| Compound | Space group | System | Functional | Remark | Result |
|---|---|---|---|---|---|
| Ba2Sr2Se3Te | I4/mmm | - | PET-OMAD-S (machine-learned potential) | - | mean atomic volume 34.5 Å^3/atom |
| SnLa₂O | - | (001)-oriented film, about 9 Å thick (on the ordered crystal's own axes), with Lu for the outermost La | HSE06 | doubtful | WF 3.99 eV |